Calculated properties

Compound, Space group, System, Functional, Remark, Result
β-Ga2O3, C2/m, "As on O's site, on the O site with 3 Ga neighbours at a mean 1.91 Å, net spin 1 μB at charge +2 and 0 μB at charge +1, in a metastable form at charge +1", DD-r²SCAN, "one charge is never the lowest (negative U); such barriers missed their lab check, and real ones can be far lower", classical capture barrier from the configuration-coordinate curves (electron capture at charge +2) 0.50 eV; Marcus capture barrier (electron capture at charge +2) 0.46 eV
β-Si3N4, P63/m, "interstitial C, net spin 0 μB at charge +2 and 1 μB at charge +1", HISS, "such barriers missed their lab check, and real ones can be far lower", classical capture barrier from the configuration-coordinate curves (hole capture at charge +1) 0.02 eV; Marcus capture barrier (hole capture at charge +1) 0.01 eV
CuAu-type InGaAs2, -, "As_In, net magnetization 0 μB (q = +2), 1 μB (q = +1)", r2SCAN, "such barriers missed their lab check, and real ones can be far lower", classical capture barrier from the configuration-coordinate curves (electron capture at charge +2) 0.00 eV; Marcus capture barrier (electron capture at charge +2) 0.00 eV; classical capture barrier from the configuration-coordinate curves (hole capture at charge +1) 0.00 eV; Marcus capture barrier (hole capture at charge +1) 0.00 eV
InGaZnO4, P2/m, "Ga on Zn's site next to a vacancy of O, with its cations ordered, on the O site with 2 Ga + 2 Zn neighbours at a mean 1.99 Å, net spin 1 μB at charge +2 and 0 μB at charge +1, in a metastable form at charge +2", HSE06, "one charge is never the lowest (negative U); the pair isn't bound at some charges; from an extrapolated curve; such barriers missed their lab check, and real ones can be far lower", classical capture barrier from the configuration-coordinate curves (electron capture at charge +2) 0.02 eV
4H-SiC, -, "Be_Si–H_i, cubic-like Si lattice site (k), N↑ − N↓ = 1 at charge 0 and 0 at charge -1 (moments in μB), local-minimum but not lowest-energy structure at charge -1", HISS, "from an extrapolated curve; such barriers missed their lab check, and real ones can be far lower", classical capture barrier from the configuration-coordinate curves (hole capture at charge -1) 0.00 eV; Marcus capture barrier (hole capture at charge -1) 0.00 eV
sapphire (Al2O3), -, "H_i, net magnetization 1 μB (q = 0), 0 μB (q = -1)", r2SCAN, "one charge is never the lowest (negative U); such barriers missed their lab check, and real ones can be far lower", classical capture barrier from the configuration-coordinate curves (electron capture at charge 0) 0.05 eV; Marcus capture barrier (electron capture at charge 0) 0.04 eV; Marcus capture barrier (hole capture at charge -1) 0.34 eV
HfZrO4, "Pc, No. 7", "Co_Hf, M_tot = 2 μ_B at q = +1, M_tot = 3 μ_B at q = 0, metastable state at q = 0", HISS, "the same atoms are lower as another defect; a lower electronic state was found; the host also self-traps holes; from an extrapolated curve; such barriers missed their lab check, and real ones can be far lower", classical capture barrier from the configuration-coordinate curves (hole capture at charge 0) 0.00 eV
diamond cubic Si, -, "Ge_Si–Va_Si, M_tot = 0 μ_B at q = 0, M_tot = 1 μ_B at q = -1, metastable state at q = -1", HISS, "the spin is unsure; a lower electronic state was found; from an extrapolated curve; such barriers missed their lab check, and real ones can be far lower", classical capture barrier from the configuration-coordinate curves (electron capture at charge 0) 0.09 eV